At the r2SCAN level, the chromium manganese tin nitride CrMn6SnN2 [P4/mmm, #123] shows an electric field gradient V_zz at N of -1.21 ×10²¹ V/m², an EFG asymmetry parameter η at the N site of 0.67, a modulus of the nitrogen nuclear quadrupole coupling e²Qq/h of 0.597 MHz and a highest NQR transition frequency for N of 0.548 MHz.